Computed values

low-density amorphous InGaZnO4 (4.75 g/cm³), In atom (bonded to 5 O; 3.63 Å from the defect) at interstitial H (charge -1; as a hydroxyl; nearest metals Zn at 2.5 Å, Zn at 2.5 Å, Zn at 3.2 Å, Ga at 3.6 Å and In at 3.6 Å) | LAK on r2SCAN geometries (remark: such values missed their lab check, which had only other elements; a learned potential made the glass; metals trap two of the electrons, and in HSE06 such forms are almost never as stable as charge +1) | quadrupole coupling C_Q of ¹¹⁵In: 360 MHz